formula & system & theory & result \\
\hline
gas-phase proton-transfer reaction Zn(C$_2$H$_5$)(OH) + H$_2$O → Zn(OH)$_2$ + C$_2$H$_6$ & - & ωB97X-D3(BJ) & Zn-O distance (new bond, first product) 1.77 Å; BO_Mayer(Zn–O) of the new bond in product 1 1.05; q_Zn (Hirshfeld, product 1) 0.62 e; length of the newly formed H–C bond in the second product 1.10 Å; second-product Mayer bond order for the newly created H–C bond 0.98 \\
second transition state in the aqueous cleavage of the Zn-O bond of Zn(OH)(H2O)2-OSn(OH)3 (a cluster model of an oxide of In, Ga, Zn or Sn, such as IGZO or ITO) by HF & 3 further explicit waters, etchant at 1 mol/L, a path on which the metal first binds the new group; at this point: Zn-O breaks & B3LYP-D4/C-PCM & Zn-O bond distance (bond to the leaving group) 2.609 Å; unsigned wavenumber of the imaginary mode 78 cm^-1 \\